Calculated properties

compound	symmetry	theory	result
AlV	#65	r²SCAN	occupation n_3d per V atom 4.0; centroid of the occupied V 3d PDOS (EF = 0) -1.92 eV; occupation n_3p per Al atom 2.4; centroid of the occupied Al 3p PDOS (EF = 0) -3.84 eV
CrBiO₄F	#12	HSE06	calculated E_gap 3.37 eV
Sc₃YS₆	#11	r²SCAN	E(VB) − E(VB−1) 0.36 eV
Na3SmTb2S6	C2/m	r²SCAN	hole effective mass along the b axis 1.1 m_e; hole effective mass along [100] 1.1 m_e; hole effective mass mh* normal to the (001) plane 1.7 m_e
Zn₄PtNi₂	#139	r²SCAN	mean Ni Bader volume 13.5 Å3; mean Pt Bader volume 19.0 Å3; mean Zn Bader volume 12.9 Å3
SnZn₄La₅	#123	r²SCAN	elastic tensor component C11 69.1 GPa; elastic tensor component C12 38.7 GPa; elastic tensor component C13 39.9 GPa; elastic tensor component C33 73.7 GPa; elastic tensor component C44 34.3 GPa; elastic tensor component C66 32.9 GPa
Pt5Al	Cmmm	r²SCAN	Vzz(Al) 0.64 ×10²¹ V/m²; EFG asymmetry (Al) 0.51; modulus of the aluminum nuclear quadrupole coupling e²Qq/h 2.28 MHz; highest-frequency Al NQR line 0.652 MHz
C₁₄H₁₄ClN₃O	#2	r2SCAN+rVV10	effective hole mass mh parallel to [110] 2.0 m_e; hole effective mass at 2° from [11̄0] 2.9 m_e
BiKRbO₃	#15	HSE06	calculated electronic band gap Eg with SOC included 0.00 eV
EuP6N12H4	Fmm2	r²SCAN	net magnetization 0.30 μB/atom
V₂ZrRaO₈	#164	HSE06	calculated E_gap 4.55 eV
SnGaAg₂Se₄	#82	r2SCAN+rVV10	Vzz(Ga) 0.52 ×10²¹ V/m²; EFG asymmetry (Ga) 0.00; modulus of the gallium nuclear quadrupole coupling e²Qq/h 2.16 MHz; highest-frequency Ga NQR line 1.08 MHz; Vzz(Sn) -1.80 ×10²¹ V/m²; EFG asymmetry (Sn) 0.00